First-principles data

We ran PBEsol ΔSCF on r²SCAN+rVV10 geometries on a C atom (in C5H7CuO2; bonded to 3 H and C; C-C 1.51 Å) of the adsorbed product of the step Cu(acac)2 → Cu(acac)* + acac* on pristine ruthenium (0001) substrate (coverage 0.99 per nm²) (remark: not checked against measurements; the product may have lower forms) and found that its core-level C 1s binding-energy shift (relative to C bonded to 4 H in gaseous CH4, after adding the adsorbate-free surface's work function) is -0.89 eV.
We ran PBEsol on r²SCAN geometries on the mean line of the regular Si atoms 3 to 5.5 Å from the metal in the amorphous SiO2 in a stack of amorphous SiO2 between Ru(0001) electrodes with 1.1 more O per nm² (remark: one small model of the interface; the frozen core made Si's shifts 12% too large in test molecules) and found that its standard deviation over atoms of the initial-state Si 2p shift is 0.17 eV.
When an O atom (bonded to H and C, and to Hf of the surface; donating an H bond to O) of intact adsorbed acetylacetone (enol) on clean (-111) face of HfO2 in the monoclinic phase (coverage 0.76 per nm²) is calculated with r²SCAN ΔSCF on r²SCAN+rVV10 geometries (remark: its lab check passed, but had no case like this; at best metastable, as a reacted form is lower), the core-level O 1s binding energy (from the vacuum level of the adsorbate-free surface, calibrated to one measured line) is 537.99 eV, the core-level O 1s binding-energy shift (relative to the substrate's own line) is 2.51 eV, the initial-state part of the O 1s shift (relative to the substrate's own line) is 1.36 eV and the final-state (screening) part of the O 1s shift (relative to the substrate's own line) is 1.15 eV.
We ran r²SCAN on an extra Ge atom in hydrogenated amorphous silicon carbonitride (SiCN:H) with 39% H (charge 0, mean over cells) (remark: the glass is a bond-switching model) and found that its Bader charge of Ge (at the start of migration) is 0.67 e, its net spin moment (at the start of migration) is 0 μB, its distance from Ge to its nearest atom (at the start of migration) is 1.77 Å and its strain energy of the glass (at the start of migration) is 4.44 eV.
When gaseous InMe(OH)⁻ (singlet, anion of: hydroxo(methyl)indium) is calculated with ωB97X-D3(BJ), the Hirshfeld charge on the In atom is -0.10 e, the Hirshfeld charge on the methyl ligand is -0.44 e and the Hirshfeld charge on the hydroxo ligand is -0.46 e.
We ran PBE0-D3(BJ)//ωB97X-D3(BJ) on the homogeneous gas reaction in which MoO2F2 and SiH2Cl2 swap ligands to yield MoH(O)2F and SiHCl2F (remark: not checked against measurements) and found that its activation enthalpy at 298 K (from separated reactants, singlet path) is 63.0 kJ/mol.
We ran ωB97M-V/SMD//B3LYP-D4 on the fourth intermediate in the aqueous cleavage of the Si-O bond of Si(OH)3-OAl(OH)2(H2O) (a cluster model of a silicate of Al) by HF (3 further explicit waters, etchant at 1 mol/L, associative path; at this point: adduct) and found that its Si-O Wiberg bond order (bond to the leaving group) is 0.44, its intrinsic atomic orbital charge on the central Si is 1.93 e, its intrinsic atomic orbital charge on the leaving O is -0.89 e and its Si-F Wiberg bond order (new bond) is 0.51.
When a C atom (bonded to 3 H, and to Ni of the surface) of intact adsorbed InMe3 on bare (010) surface of NiSi (space group Pnma, b < a and b < c) (coverage 0.89 per nm²) is calculated with RPBE ΔSCF on r²SCAN+rVV10 geometries (remark: its lab check passed, but had no case like this; the thin slab distorts; the surface is metastable, as it has a lower form; partly dissociated, with a bond stretched by over 18%; at best metastable, as a reacted form is lower), the core-level C 1s binding energy (from the Fermi level, calibrated to one measured line) is 283.13 eV.
When the reaction EtSH → SEt* + H* (by S-H scission, on the surface's metal atoms; EtSH = ethanethiol) on clean TiN(100) (1.16 nm² cell) is calculated with r²SCAN+rVV10 (remark: this method missed its lab check on barriers; a structure isn't fully relaxed), the activation barrier (from the adsorbed state) is 0.60 eV and the transition-state energy (relative to the separated reactants) is -0.25 eV.
When an O atom (bonded to 3 In; 2.94 Å from the defect) at an O vacancy (charge 0; the missing O was bonded to 3 In and 1 Zn; nearest metals Zn at 1.7 Å, In at 1.8 Å, In at 2.6 Å, In at 3.1 Å and In at 3.3 Å) in a-InGaZnO4 model prepared by cooling at 3 K/ps is calculated with r²SCAN (remark: not checked against measurements; a learned potential made the glass; with the core hole its sign may differ), the initial-state O 1s binding-energy shift (relative to its element's mean in the defect-free film) is -0.58 eV and the initial-state O 1s binding-energy shift (relative to the same atom without the defect) is -0.06 eV.
When N_O in amorphous In-Ga-Zn-O (In:Ga:Zn = 1:3:2) (at an O site originally bonded to Ga at 1.82 Å, Ga at 1.83 Å, Zn at 1.99 Å, Fermi level at the conduction band minimum, against ½N2 and ½O2) is calculated with DD-PBE0 (remark: a learned potential made the glass; not checked against measurements, and a related check on crystals missed; one site in one model), the formation energy (charge +1) is 6.52 eV and the formation energy (charge -1) is 3.06 eV.
We ran optB88-vdW//r²SCAN+rVV10 on an inhibitor layer of acetic acid (bound by AcOH → C2H3O2* + ½ H2) on clean (0001) surface of cobalt (1.47 nm² cell) (remark: r2SCAN+rVV10 missed its lab check on layers' densities and losses) and found that its reaction energy per added molecule (from 4.8 to 5.4 per nm²) is -1.21 eV, its reaction energy per added molecule (from 5.4 to 6.1 per nm²) is -1.03 eV, its reaction energy per added molecule (from 6.1 to 6.8 per nm²) is -0.43 eV and its reaction energy per added molecule (from 6.8 to 7.5 per nm²) is -0.09 eV.
When a Ga atom (bonded to 6 O at 1.88 to 2.15 Å) in amorphous indium-gallium oxide (1:5 In:Ga) (defect-free, quenched sample 1) is calculated with HSE06 on r²SCAN geometries (remark: such values missed their lab check; a learned potential made the glass), the quadrupole coupling C_Q of ⁷¹Ga is 12.0 MHz.
We ran r²SCAN on a Zn atom (neighbours O at 1.88, 1.95, 1.99 and 2.00 Å; nearest metal Zn at 2.70 Å; 3.9 Å from the defect) at interstitial H (charge +1; as a hydroxyl; nearest metals Zn at 2.5 Å, In at 2.6 Å, Ga at 2.7 Å, In at 2.8 Å and Zn at 2.9 Å) in amorphous InGaZnO_x (In/Ga/Zn molar ratio 1/1/4) (remark: such values missed their lab check; a learned potential made the glass) and found that its quadrupole coupling C_Q of ⁶⁷Zn is -14.4 MHz and its field-gradient asymmetry η is 0.37.
When the band of the bend of CH bonded to two C (mixed with the skeletal bend at C bonded to two C and Si; the 6th highest in wavenumber of 7 such; one mode per cell) at the reacting site after the step O-H* + SiPh(OMe)3 → O-SiPh(OMe)2* + MeOH on α-cristobalite SiO2(101) surface with 4.9 single silanol groups per nm² (1.6 nm² cell) is calculated with rev-vdW-DF2 (remark: such values missed their lab check in r2SCAN+rVV10; the product may have lower forms), the harmonic wavenumber is 731 cm-1.
We ran LAK on r²SCAN geometries on Ge-site P-doped Si3Ge (P-4m2, P/(P+Ge) = 3.12%, N_P = 3.8×10²⁰ cm⁻³) (ordered alloy, periodic array of neutral dopants, at the undoped r2SCAN lattice, no spin-orbit coupling) (remark: the same calculation in HSE06 missed its lab check) and found that its calculated change in the band gap (undoped host with as many electrons in jellium) is 0.003 eV.
When a Ga atom (bonded to 5 O at 1.91 to 2.09 Å) in amorphous Ga2O3 (defect-free, quenched sample 1) is calculated with HSE06 on r²SCAN geometries (remark: such values missed their lab check; a learned potential made the glass), the quadrupole coupling C_Q of ⁷¹Ga is -19.5 MHz.
We ran ωB97M-V//ωB97X-D3(BJ) on the gas-phase dissociative ionization e⁻ + ScCl2(NEtMe) → ScCl2 + NEtMe⁺ (rearranged) + 2 e⁻ (remark: not checked against measurements) and found that its thermochemical threshold energy at 0 K is 8.97 eV.
We ran rev-vdW-DF2//r²SCAN+rVV10 on the reaction H(g) → H(surface) on aluminum (110) surface, bare before adsorption, with 4.4 × 10¹⁴ H atoms/cm² adsorbed (0.90 nm² cell) (remark: r2SCAN+rVV10 missed its lab check; a rebuilt layer, which a real surface needn't reach) and found that its mean reaction energy (from zero up to this coverage) is -2.40 eV.
When O interstitial near the amorphous SiO2/amorphous InGaZnO4 interface (6.2 Å into the amorphous InGaZnO4 from interface 2, bonded to 1 In + 1 O + 1 Zn at charge +2, bonded to 2 Ga + 1 In + 1 Zn at charge -2) is calculated with r²SCAN (remark: one site in one model; includes a wider rearrangement of the stack; the defect moves or rebonds away from this site; not converged with the cell's size; its depth differs with its charge; the same calculation in HSE06 missed its lab check), the effective correlation energy U (charge -1) is -0.58 eV.
When a Ti atom (bonded to 5 N at 1.91 to 2.09 Å; 2.1 Å from the defect's centre; 0.4 Å into the electrode from the electrode's outer plane) at an O vacancy (1.6 Å into the monoclinic HfO2(010) from the electrode's outer plane) in a stack of (010)-oriented monoclinic HfO2 between two (001)-oriented TiN electrodes with O added at an areal density of 7.5 nm⁻² is calculated with PBEsol ΔSCF on r²SCAN geometries (remark: atoms' shifts narrowly missed their lab check; one small model of the interface; a lower structure may be missing), the core-level Ti 2p3/2 binding energy (from the Fermi level, calibrated to one measured line) is 455.70 eV, the core-level Ti 2p binding-energy shift (relative to the mean line inside the electrode without the defect) is 0.13 eV, the initial-state part of the Ti 2p shift (relative to the mean line inside the electrode without the defect) is -0.13 eV and the final-state (screening) part of the Ti 2p shift (relative to the mean line inside the electrode without the defect) is 0.26 eV.
When the gas-phase reaction BHI2 → BHI + I is calculated with rev-vdW-DF2//PBE0-D3(BJ) (remark: not checked against measurements), the reaction enthalpy at 298 K is 338.7 kJ/mol.
We ran r²SCAN on an O atom (bonded to 2 In and 1 Ga; 2.78 Å from the defect) at an O vacancy holding two H (charge +2; as one H on metal and a hydroxyl; the missing O was bonded to 3 In; nearest metals In at 1.8 Å, In at 2.3 Å, In at 2.3 Å, In at 3.2 Å and In at 3.6 Å) in amorphous InGaZnO_x (In/Ga/Zn molar ratio 10/1/1) (remark: not checked against measurements; a learned potential made the glass; without the cell's charged background, about 0.2 eV higher per unit of positive charge; with the core hole its sign may differ) and found that its initial-state O 1s binding-energy shift (relative to its element's mean in the defect-free film) is 0.37 eV and its initial-state O 1s binding-energy shift (relative to the same atom without the defect) is 0.33 eV.
We ran B2GP-PLYP-D3(BJ)//ωB97X-D3(BJ) on e + ZrClBr2 → Cl + ZrBr2+ + 2e (dissociative ionization, gas phase) (remark: not checked against measurements) and found that its thermochemical threshold energy at 0 K is 12.38 eV.
When an F atom (bonded to Si, and to Ti of the surface; one of 2 alike) of intact adsorbed SiF4 on clean C54-TiSi2(001) (coverage 0.64 per nm²) is calculated with r²SCAN+rVV10 (remark: the thin slab distorts; the surface is metastable, as it has a lower form; a bond of the surface opens), the bond length F-Si is 1.82 Å, the bond length F-Ti (to the surface) is 2.02 Å and the height above the adsorbate-free surface's top heavy atom is 1.9 Å.
When an ordered monolayer of the phosphonic acid C2H7O3P (R-PO(OH)2 → RPO3H* + ½ H2, R = ethyl) on pristine (110) facet of Mo (4.77 molecules per nm², 1 per cell) is calculated with r²SCAN+rVV10 on rev-vdW-DF2 geometries (remark: not checked against measurements), the reaction energy per molecule (from the uncoated surface and the gas, negative if favourable) is -3.18 eV and the work function of the uncoated surface is 4.76 eV.
We ran r²SCAN+rVV10 on wz-ZnO with La and compensating vacancies on 12.5% and 6.25% of the cation lattice sites, respectively (stress-free, one quasi-random Zn39La6O48 cell) (remark: the cell is held, and may deform if free) and found that its effective polar phonon frequency (perpendicular to c) is 287 cm-1 and its effective polar phonon frequency (along c) is 308 cm-1.
We ran RPBE//rev-vdW-DF2 on the reaction Zn(C2H5)2* → Zn(C2H5)* + C2H5* on Ir(111) precovered with 11.6 F per nm² (1.03 nm² cell) (remark: a reactant or product has no intact minimum; further bonds break past the saddle; it binds differently on the clean surface) and found that its energy of the transition state less that on the clean surface, both relative to the gas is -1.26 eV.
When gaseous Ta(NtBu)(NEtMe) (name: (tert-butylimido)(ethylmethylamido)tantalum) is calculated with ωB97M-V without VV10//ωB97X-D3(BJ), the dipole moment is 2.47 D.
We ran RPBE//rev-vdW-DF2 on OSiO adsorbed on the Al/Co-terminated CoAl(110) surface (remark: the same calculation in rev-vdW-DF2 missed its lab check) and found that its formation energy (against H2O(g), SiH4(g) and H2(g)) is -1.51 eV.
When an O vacancy in zircon-type ZrSiO4 (charge -1, spin 1/2, about Cs symmetry, nucleus: O with 1 Si at 1.61 Å and 2 Zr at 2.20 to 2.21 Å, 2.21 Å from the atom with the most spin, mean of 2 alike) is calculated with HSE (remark: the sign means little, as η is near 1), the quadrupole coupling eQVzz/h of ¹⁷O is -2.81 MHz and the field-gradient asymmetry η is 0.94.
We ran r²SCAN+rVV10 on a single Au adatom at an A step (with a square microfacet) of Cu(111) (remark: this method missed its lab check on barriers) and found that its hopping barrier on the upper terrace is 0.070 eV, its hopping barrier along the step's foot is 0.308 eV, its barrier for descending the step by a hop, from its upper edge is 0.487 eV, its Ehrlich-Schwoebel barrier by a hop (descent saddle less terrace saddle) is 0.375 eV, its barrier for descending the step by exchange, from its upper edge is 0.312 eV and its Ehrlich-Schwoebel barrier by exchange (descent saddle less terrace saddle) is 0.200 eV.